Calculated properties

| Formula | Symmetry | Theory | m_spin(Cu) [Bohr magnetons] | observed |
|---|---|---|---|---|
| Sr2CuO2Cl2 | I4/mmm, #139 | r2SCAN0 | 0.73 | ordered moment = 0.34 μB (for Cu, neutron scattering) |
| CuSiO3·H2O dioptase | - | HSEsol | 0.77 | - |